First-principles data

Task: estimate the HSE06 result for an iridium interstitial defect in cubic gallium(III) arsenide (global-minimum configuration found for each charge state).
Answer: relaxation volume (charge 0) 18.1 Å³, slope of the formation energy with tensile biaxial strain in the (001) plane (charge 0, minimum over orientations) -115 meV/%, slope of the formation energy with tensile biaxial strain in the (001) plane (charge 0, maximum over orientations) -77 meV/%, slope of the formation energy with tensile strain under uniaxial stress along [110] (charge 0, minimum over orientations) -71 meV/% and slope of the formation energy with tensile strain under uniaxial stress along [110] (charge 0, maximum over orientations) -21 meV/%